Calculated properties

We ran DFT-PBEsol on a neutral O interstitial in Ga7PAs6 in R3m (42-atom cell) and found that its calculated largest gap near E$_F$ is 0.606 eV and its calculated HOMO-LUMO energy gap ΔE$_{HL}$ is 0.606 eV.

We ran DFT-PBEsol on a S$_{O}$ center (3-fold site) in LuBiO$_4$ in C2/c, monoclinic (1 out of 16) and found that its calculated largest gap near E$_F$ is 2.757 eV and its calculated HOMO-LUMO energy gap ΔE$_{HL}$ is 0.247 eV.

When RbSbTe$_2$ in R$\bar{3}$m, rhombohedral is calculated with DFT (LDA), the calculated largest gap near E$_F$ is 0.631 eV and the calculated HOMO-LUMO energy gap ΔE$_{HL}$ is 0.631 eV.

When a neutral Ga$_{Al}$ center (site 2 of 5) in GaAl$_5$P$_3$As$_3$ in Pm, monoclinic (24-atom simulation cell) is calculated with PBE0-1/3, the calculated largest gap near E$_F$ is 3.200 eV and the calculated HOMO-LUMO energy gap ΔE$_{HL}$ is 3.200 eV.

We ran DFT-HSE06 on a Sn$_{Fe}$ center in iron(III) arsenate (FeAsO$_4$) in C2, monoclinic (1 out of 4) and found that its calculated largest gap near E$_F$ is 1.941 eV, its calculated HOMO-LUMO energy gap ΔE$_{HL}$ is 0.241 eV, its total magnetization of the cell is 6 μB and its largest atomic spin magnetic moment is 4.177 μB.

When a neutral V$_{S}$ center in Cs$_2$Al$_2$P$_2$S in C2/m, monoclinic (35-atom simulation cell) is calculated with AM05, the calculated largest gap near E$_F$ is 1.036 eV and the calculated HOMO-LUMO energy gap ΔE$_{HL}$ is 1.036 eV.

When Sc$_3$GaO$_6$ in R$\bar{3}$, rhombohedral is calculated with r2SCAN+rVV10, the calculated largest gap near E$_F$ is 4.968 eV and the calculated HOMO-LUMO energy gap ΔE$_{HL}$ is 4.968 eV.

When an Ag$_{Pb}$ center (site 2 of 4) in Pb$_4$Cd$_2$SnTe$_7$ in Cm, monoclinic (1 out of 12) is calculated with DFT-r2SCAN, the calculated largest gap near E$_F$ is 0.427 eV and the calculated HOMO-LUMO energy gap ΔE$_{HL}$ is 0.000 eV.

When a neutral Ag$_{i}$ center in Ca$_3$Y$_3$AgS$_8$ in R$\bar{3}$m, rhombohedral (30-atom simulation cell) is calculated with DFT-HSE06, the calculated largest gap near E$_F$ is 1.020 eV and the calculated HOMO-LUMO energy gap ΔE$_{HL}$ is 0.000 eV.

We ran r2SCAN+D3(BJ) on Sr substituting for La (site 2 of 2) in La2W2O9 in P-1 (1 in 4) and found that its calculated largest gap near E$_F$ is 2.694 eV and its calculated HOMO-LUMO energy gap ΔE$_{HL}$ is 0.770 eV.

We ran revTPSS on an I$_{Cl}$ center in ordered LiCl$_{0.5}$Br$_{0.5}$ in I$\bar{4}$2d, tetragonal (1 out of 8) and found that its calculated largest gap near E$_F$ is 4.913 eV and its calculated HOMO-LUMO energy gap ΔE$_{HL}$ is 4.913 eV.

When a Fe$_{Pt}$ center in Ba$_3$PtO$_4$ in I4/mmm, tetragonal (1 out of 4) is calculated with DFT-r2SCAN, the calculated largest gap near E$_F$ is 1.409 eV and the calculated HOMO-LUMO energy gap ΔE$_{HL}$ is 0.000 eV.

We ran HSE06+D3(BJ) on a two-dimensional (2D) nanosheet of ordered PtS$_{0.5}$Se$_{0.75}$Te$_{0.75}$ and found that its calculated largest gap near E$_F$ is 0.547 eV and its calculated HOMO-LUMO energy gap ΔE$_{HL}$ is 0.547 eV.

We ran r2SCAN0 on a neutral Si-on-Zr antisite in ZrTi2SiO8 in Cmmm (48-atom cell) and found that its calculated largest gap near E$_F$ is 4.316 eV and its calculated HOMO-LUMO energy gap ΔE$_{HL}$ is 4.316 eV.

When a neutral V$_{B}$ center in GaAl$_2$BP$_4$ in P3m1, trigonal (32-atom simulation cell) is calculated with DFT-HSE06 (remark: doubtful: the cell, or its vacuum, may be too small for this result), the calculated largest gap near E$_F$ is 0.606 eV and the calculated HOMO-LUMO energy gap ΔE$_{HL}$ is 0.606 eV.

We ran RS-DDH on a neutral As vacancy in Fr2GeAs2 in C2/c (30-atom cell) (remark: doubtful) and found that its calculated largest gap near E$_F$ is 0.876 eV and its calculated HOMO-LUMO energy gap ΔE$_{HL}$ is 0.876 eV.

In the lab, In2O3 (R-3c) shows a band gap of 3.0 eV (corundum type, approximate). We ran AM05 on corundum-type In2O3 in R-3c and found that its calculated largest gap near E$_F$ is 1.137 eV and its calculated HOMO-LUMO energy gap ΔE$_{HL}$ is 1.137 eV.

We ran HISS+SOC on ordered W$_{0.25}$Mo$_{0.75}$Se$_{0.5}$Te$_{1.5}$ in Cm, monoclinic and found that its calculated largest gap near E$_F$ is 0.645 eV and its calculated HOMO-LUMO energy gap ΔE$_{HL}$ is 0.645 eV.

Experimentally, undoped ZnS (6H, P63mc) has a band gap of 3.84 eV. We ran DFT-HSE06 on a Hg$_{Zn}$ center (site 1 of 3) in 6H-zinc monosulfide (1 out of 24) and found that its calculated largest gap near E$_F$ is 3.035 eV and its calculated HOMO-LUMO energy gap ΔE$_{HL}$ is 3.035 eV.

When Fr2Te3 in Cc is calculated with DD-RSH-CAM, the calculated largest gap near E$_F$ is 1.061 eV and the calculated HOMO-LUMO energy gap ΔE$_{HL}$ is 1.061 eV.

When a neutral V$_{Hg}$ center (site 1 of 4) in CdHg$_2$Te$_3$ in P3m1, trigonal (36-atom simulation cell) is calculated with DFT-HSE06, the calculated largest gap near E$_F$ is 0.403 eV and the calculated HOMO-LUMO energy gap ΔE$_{HL}$ is 0.000 eV.

When a Rb-for-K substitution in Cd2SrK2O4 in C2/m, #12 (1-in-6 replacement) is calculated with B1WC, the calculated largest gap near E$_F$ is 2.669 eV and the calculated HOMO-LUMO energy gap ΔE$_{HL}$ is 2.669 eV.

We ran M11 on BaOsTeO$_6$ in P312, trigonal (remark: doubtful) and found that its calculated largest gap near E$_F$ is 6.924 eV.

We ran DFT (LDA) on a neutral C$_{Ge}$ center (site 3 of 3) in ordered Si$_{3.5}$Ge$_{2.5}$C in C2, monoclinic (56-atom simulation cell) and found that its calculated largest gap near E$_F$ is 0.420 eV and its calculated HOMO-LUMO energy gap ΔE$_{HL}$ is 0.420 eV.